| Compound | Symmetry | Case | Functional | Remark | Result |
|---|---|---|---|---|---|
| VNiGa | No. 187 | substitutional lead on the gallium site, substituted fraction x = 1/12 | DFT (PBEsol) | - | substitution energy 2.28 eV |
| BaMoSbO6 | No. 149 | neutral oxygen self-interstitial, supercell size: 27 atoms | SCAN | - | density of states within about 0.4 eV of the Fermi level 0.105 states/eV per atom |
| β-iron disilicide | - | substitutional sodium on the silicon site (site 1 of 2), substituted fraction x = 1/16 | DFT (PBEsol) | doubtful: the moment doesn't fit the electron count, so bands are partly filled on this k-mesh | net spin moment of the cell 0.588 μB; largest spin moment on one atom 0.148 μB |
| Ni6BSn2 (111) surface | No. 225 | 13.0 Å thick | hybrid DFT (HSE06) | doubtful: it includes the strain energy of another functional's geometry | surface energy 1.41 J/m² |
| VPt9Pd2 | P4/mmm | - | DFT (r2SCAN) | - | density of states within about 0.4 eV of the Fermi level 1.254 states/eV per atom |
| BaAu3Si | No. 107 | - | hybrid DFT (HSE06) | - | density of states within about 0.4 eV of the Fermi level 0.342 states/eV per atom |
| MoGa5 | No. 15 | substitutional tin on the gallium site (10-fold site), substituted fraction x = 1/30 | DFT (r2SCAN) | - | substitution energy 1.15 eV |
| Ni6InSn | No. 123 | neutral missing nickel atom (next to 8 Ni and 4 Sn), pure-element reservoirs, 32-atom supercell | PET-OMat-S (machine-learned potential) | - | defect formation energy 0.93 eV |
| Mg6In2N | No. 225 | neutral missing indium atom, supercell size: 72 atoms | TM | - | density of states within about 0.4 eV of the Fermi level 0.384 states/eV per atom |
| TaNb5 | No. 216 | - | LDA (VWN) | - | calculated band gap 0.00 eV |
| Mg3Ga | R-3m | neutral Mg vacancy (site 1 of 2), 32-atom cell, Mg-rich | DFT (r2SCAN) | - | defect formation energy 0.55 eV |
| K2BaPtO4 | No. 119 | substitutional antimony on the platinum site, substituted fraction x = 1/4 | TM | - | density of states within about 0.4 eV of the Fermi level 0.712 states/eV per atom |